Calculated properties

We ran r2SCAN on a neutral Ti antisite on the Nb site (Ti_Nb) in hafnium niobium titanium carbide HfNbTi3C5 in #160 (40 atoms per supercell) and found that its density of states within about 0.4 eV of the Fermi level is 0.187 states/eV per atom.
When the (100) surface of rubidium silver iodide RbAgI2 in #119 (film thickness 9.0 Å) is calculated with HSE06, the mean distance to the nearest neighbour is 3.034 Å, the distance between the film's outermost nuclei is 9.648 Å and the shortest distance between two atoms is 2.767 Å.
When a two-dimensional (2D) nanosheet of titanium disulphide is calculated with HSEsol, the calculated widest gap near the Fermi level is 0.644 eV and the calculated gap between filled and empty levels is 0.644 eV.
We ran r2SCAN+D3(BJ)-ATM on a neutral In antisite on the Sc site (In_Sc) in magnesium scandium indium nitride MgSc2InN in #123 (30 atoms per supercell) and found that its density of states within about 0.4 eV of the Fermi level is 0.213 states/eV per atom.
We ran LDA on a sheet of HfZrTaS6 in Cm (1 layer) and found that its density of states within about 0.2 eV of the Fermi level is 0.340 states/eV per atom.
We ran r2SCAN on a neutral Hf vacancy (V_Hf) in intermetallic HfCo3Al2 in #164 (36 atoms per supercell) (remark: doubtful) and found that its mean outward shift of the defect site's first shell of neighbours is -0.110 Å and its largest shift of a host atom is 0.124 Å.
We ran PBEsol on a (110) film of Sr2Cu (about 8 Å thick, with Mg for the outermost Cu) and found that its mean distance to the nearest neighbour is 3.309 Å, its height between the outermost atoms is 5.964 Å and its distance from a replaced site to the nearest atom of the rest of the film is 3.345 Å.
We ran HSE06 on a neutral Ta interstitial (Ta_i) in Cu3TaS3Te in #160 (32 atoms per supercell) and found that its calculated widest gap near the Fermi level is 0.679 eV, its calculated gap between filled and empty levels is 0.661 eV, its net spin moment of the cell is 1 μB and its largest spin moment on one atom is 0.461 μB.
When the (11-20) surface of beryllium zinc selenide Be2Zn3Se5 in #160 (film thickness 3.8 Å) is calculated with sX-LDA, the ionization potential is 6.84 eV.
When a neutral F interstitial in Nb2WMoSe8 in P-6m2 (36-atom cell) is calculated with rev-vdW-DF2, the density of states within about 0.4 eV of the Fermi level is 0.263 states/eV per atom.
When a neutral Au vacancy (V_Au) in intermetallic ScAu4Zn3 in #123 (32 atoms per supercell) is calculated with r2SCAN+SOC, the density of states within about 0.4 eV of the Fermi level is 0.358 states/eV per atom.
We ran DD-r2SCANH on a neutral Ga vacancy in BaGa2B2O7 in Cmcm (24-atom cell) (remark: doubtful) and found that its calculated widest gap near the Fermi level is 2.674 eV and its calculated gap between filled and empty levels is 2.674 eV.
When a Pt-on-Cu substitution (Pt_Cu) in intermetallic VAu6Cu in #47 (1 in every 4 substituted) is calculated with MACE-MPA-0 (machine-learned potential), the substitution energy is 0.07 eV.
We ran PBEsol on the (010) surface of scandium hafnium palladium germanide Sc2HfPd3Ge3 in #38 (film thickness 17.4 Å) and found that its surface energy is 1.88 J/m2.
When Mg3CdB8 in P6/mmm is calculated with PBEsol, the volume is 9.8 Å³/atom.
When Sr2In3 in C2/m is calculated with HSE06, the density of states within about 0.4 eV of the Fermi level is 0.595 states/eV per atom.
We ran r2SCAN on the (110) surface of intermetallic Ta2NbRu2Cu in #99 (film thickness 6.4 Å) and found that its surface energy is 2.27 J/m2.
When HfZrTaWSi2 in #31 is calculated with TM, the density of states within about 0.4 eV of the Fermi level is 0.284 states/eV per atom.
We ran LDA on the zirconium copper aluminum silicide Zr3CuAl3Si2 in #189 and found that its density of states within about 0.2 eV of the Fermi level is 0.383 states/eV per atom.
We ran OFR2 on a Re-on-Mo substitution (Re_Mo) in intermetallic TiWMo2Co12 in #187 (1 in every 6 substituted) (remark: doubtful: it includes the strain energy of another functional's geometry) and found that its substitution energy is 0.08 eV.
We ran PBEsol on Cr2Hf2C3 in C2/m and found that its density of states within about 0.2 eV of the Fermi level is 0.607 states/eV per atom, its shear modulus (Hill average) is 144.7 GPa, its Young's modulus (Hill average) is 359.3 GPa, its Poisson's ratio (Hill average) is 0.242, its longitudinal speed of sound in a polycrystal is 6.395 km/s and its transverse speed of sound in a polycrystal is 3.731 km/s.
When a sheet of GeBi2S4 in R-3m (2 layers) is calculated with LDA, the electron effective mass is 0.15 m_e.
We ran r2SCAN on intermetallic Nb8NiPt3 in #107 and found that its bulk modulus is 203 GPa.
When Ni substituting for Cu in Cu3Sn in P63/mmc (1 in 18) is calculated with PBEsol, the density of states within about 0.4 eV of the Fermi level is 0.298 states/eV per atom.
We ran B1WC on the zinc cadmium oxide Zn2CdO3 in #36 and found that its volume is 13.0 Å³/atom.
We ran PET-OMat-S (machine-learned potential) on intermetallic CoPt4Ni in #123 and found that its volume is 14.1 Å³/atom.
When a neutral S vacancy (V_S) (site 2 of 4) in magnesium lead sulfide Mg3Pb4S7 in #166 (vs. pure elements, 42 atoms/cell) is calculated with r2SCAN, the formation energy is 2.03 eV.
When the mercury lead bromide HgPb2Br4 in #12 is calculated with PBEsol, the bulk modulus is 10 GPa.
We ran PBEsol on a Ti-on-Nb substitution (Ti_Nb) in C40 niobium digermanide (1 in every 9 substituted) and found that its substitution energy is -0.33 eV.
When Na substituting for Ru in Ru2Al3 in I4/mmm (1 in 10) is calculated with HSE06, the density of states within about 0.4 eV of the Fermi level is 0.222 states/eV per atom.
When a neutral Al antisite on the Cu site (Al_Cu) (site 4 of 4) in copper gallium aluminum selenide Cu4Ga3AlSe8 in #1 (vs. pure elements, 32 atoms/cell) is calculated with PET-OMat-S (machine-learned potential), the formation energy is 0.86 eV.
We ran HSE06 on the (100) surface of Ba3Sr in C2/m (6.1 Å film) (remark: doubtful: it includes the strain energy of another functional's geometry) and found that its surface energy is 0.28 J/m2.